Calculated properties

M'-LuTaO4 (space group P2/c), Nb substituting for Lu, 1 in 4 / r2SCAN / lattice constant a 4.957 Å / lattice constant b 5.761 Å / lattice constant c 5.224 Å / mean distance from the doped site to its 8 nearest neighbours 2.425 Å / change in volume per atom 3.913 %
AlGe4In5Rh2Y6 (space group Amm2) / r2SCAN / energy of formation -0.87 eV per atom
Al3Ca2Pt4Si (space group P-4m2) / r2SCAN / lattice constant a 4.171 Å / lattice constant c 10.45 Å
Pd2SSe2Te (space group P2_1) / PBEsol / lowest optical phonon at the zone centre (negative if imaginary) 35.31 cm⁻¹
fcc H2Pu, tungsten-for-plutonium substitution (W_Pu), 1 in 8 / MACE-MPA-0 (machine-learned potential) (remark: not the ground state) / substitution energy 2.36 eV
MgMo2O8Zn (space group P2) / PET-OMAD-S (machine-learned potential) / volume 10.9 Å³ per atom
Co2FeNi (space group P3m1), zinc-for-cobalt substitution (Zn_Co) (site 2 of 6), 16.7% Zn / PBEsol+DMFT / largest lasting moment of a d shell in the paramagnet 1.576 μB / largest instantaneous moment of a d shell 2.280 μB
Nb3V3Pt2 (space group R32) / N12 (remark: doubtful: it includes the strain energy of another functional's geometry) / energy of formation -0.36 eV per atom